Calculated properties

Crystal, Space group, System, Functional, Remark, Result, lab value
ordered Sc0.5In0.5N, P3m1, 1/1 superlattice, r²SCAN, doubtful, hole mass (harmonic mean over directions) 0.602 m_e, -
tungsten disulfide (WS2), -, "two-dimensional crystal, two monolayers in the same orientation, sulfur above tungsten", PBE+D3(BJ), doubtful, electron affinity 3.92 eV, -
WVSe2Te2, P3m1, -, PBE+D3(BJ), -, computed band gap 0.00 eV, -
RbCl, Pm-3m, -, r2SCAN+D3(BJ), -, shear modulus (Hill average) 13.84 GPa; Young's modulus (Hill average) 34.41 GPa; elastic constant C11 47.12 GPa; elastic constant C12 9.96 GPa; elastic constant C44 11.35 GPa; Poisson's ratio (Hill average) 0.243, "RbCl (Fm-3m): shear modulus 7.4 GPa (polycrystal, 298 K); RbCl (cubic, Fm-3m): Young's modulus 21 GPa (polycrystal, 293 K); RbCl (rock salt, Fm-3m): Poisson's ratio 0.297 (295 K, Hill average from single-crystal stiffnesses, ultrasonic pulse)"